Calculated properties

With rVV10, we obtain for ordered TiS₀.₂Se₁.₈ (No. 156) a c33 of 43.84 GPa, a c44 of 13.36 GPa and a Poisson's ratio (Voigt–Reuss–Hill average) of 0.251.
Calculations on Hf2ZrSiS8 (P-42m) with PBEsol yield a c33 of 169.0 GPa, a c44 of 21.35 GPa, a median optical transition energy of 3.855 eV, a Poisson's ratio (Voigt–Reuss–Hill average) of 0.382, a vL (polycrystal) of 5.306 km s⁻¹ and a speed of sound (shear waves, polycrystal) of 2.318 km s⁻¹.
Calculations on WRu4Ag3 (I4/mmm) with PBEsol yield a c33 of 273.5 GPa, a c44 of 124.7 GPa, a Poisson's ratio (Voigt–Reuss–Hill average) of 0.326, a vL (polycrystal) of 5.171 km s⁻¹, a speed of sound (shear waves, polycrystal) of 2.629 km s⁻¹ and a Debye temperature (elastic) of 357.4 K.
Calculations on BeCdSeTe (No. 115) with PBEsol yield a c33 of 83.39 GPa, a c44 of 30.45 GPa, a Poisson's ratio (Voigt–Reuss–Hill average) of 0.312, a vL (polycrystal) of 4.008 km s⁻¹, a speed of sound (shear waves, polycrystal) of 2.097 km s⁻¹ and a Debye temperature (elastic) of 239.5 K.
With r2SCAN, we obtain for Ag3NO3Se (R3c) a c33 of 65.74 GPa, a c44 of 10.53 GPa, a Poisson's ratio (Voigt–Reuss–Hill average) of 0.410, a vL (polycrystal) of 3.283 km s⁻¹, a speed of sound (shear waves, polycrystal) of 1.284 km s⁻¹ and a Debye temperature (elastic) of 176.1 K.
Calculations on bismuth oxyfluoride (BiOF) (No. 166) (cell parameters taken from HoOF) with HSE06 yield a c33 of 292.4 GPa, a c44 of 39.63 GPa, a Poisson's ratio (Voigt–Reuss–Hill average) of 0.406, a vL (polycrystal) of 5.216 km s⁻¹, a speed of sound (shear waves, polycrystal) of 2.073 km s⁻¹ and a Debye temperature (elastic) of 296.2 K.
Calculations on Sc₅Sb₄S (No. 139) with PBEsol yield a c33 of 182.0 GPa, a c44 of 27.65 GPa, a Poisson's ratio (Voigt–Reuss–Hill average) of 0.267, a vL (polycrystal) of 4.932 km s⁻¹, a speed of sound (shear waves, polycrystal) of 2.780 km s⁻¹ and a Debye temperature (elastic) of 323.6 K.
With HSE06, we obtain for Zr₄Si₂CN (No. 164) (cell parameters taken from Ti₄Si₂CN) a c33 of 639.8 GPa, a c44 of 278.6 GPa, a Poisson's ratio (Voigt–Reuss–Hill average) of 0.313, a vL (polycrystal) of 9.158 km s⁻¹, a speed of sound (shear waves, polycrystal) of 4.780 km s⁻¹ and a Debye temperature (elastic) of 688.6 K.
With HSE06, we obtain for Cs₂NaBi (No. 194) a c33 of 11.71 GPa, a c44 of 6.73 GPa, a Poisson's ratio (Voigt–Reuss–Hill average) of 0.239, a vL (polycrystal) of 2.060 km s⁻¹, a speed of sound (shear waves, polycrystal) of 1.206 km s⁻¹ and a Debye temperature (elastic) of 109.1 K.
With PBEsol, we obtain for Al₆MoO₁₂ (No. 148) a c33 of 355.7 GPa, a c44 of 143.0 GPa, a Poisson's ratio (Voigt–Reuss–Hill average) of 0.280, a vL (polycrystal) of 9.394 km s⁻¹, a speed of sound (shear waves, polycrystal) of 5.197 km s⁻¹ and a Debye temperature (elastic) of 827.0 K.
With HSE06, we obtain for Au₂Bi₃ (No. 194) a c33 of 100.1 GPa, a c44 of 3.95 GPa, a Poisson's ratio (Voigt–Reuss–Hill average) of 0.466, a vL (polycrystal) of 2.572 km s⁻¹, a speed of sound (shear waves, polycrystal) of 0.652 km s⁻¹ and a Debye temperature (elastic) of 73.61 K.
With HSE06, we obtain for Al6NAs5 (R3) a c33 of 183.2 GPa, a c44 of 40.42 GPa, a Poisson's ratio (Voigt–Reuss–Hill average) of 0.263, an empirical-model Hv of 7.429 GPa, a vL (polycrystal) of 6.340 km s⁻¹ and a speed of sound (shear waves, polycrystal) of 3.597 km s⁻¹.